| Compound | Space group | Functional | Remark | Formation energy [eV per atom] |
|---|---|---|---|---|
| ordered Cd0.25Hg0.25Zn0.5Te | Cm, No. 8 | DFT (PBE) | - | -0.37 |
| Pb3SnGe4 | Pmm2, No. 25 | DFT (PBEsol) | - | 0.21 |
| Ni3RuGe2Si2 | Pm, No. 6 | optB88-vdW | doubtful: it includes the strain energy of another functional's geometry | -0.35 |
| WTaTi2N4 | P3m1, No. 156 | DFT (PBEsol) | - | -1.32 |